According to LDA, TaCr2CN2 in P3m1 (remark: doubtful: it includes the strain energy of another functional's geometry) has a ΔHf of -0.89 eV atom⁻¹.